Simulation summary

compound & symmetry & method & surface energy [J/m²] \\
\hline
orthorhombic Ba$_{2}$RuN$_{4}$ (101) & Pnma & r2SCAN+rVV10 & 0.81 \\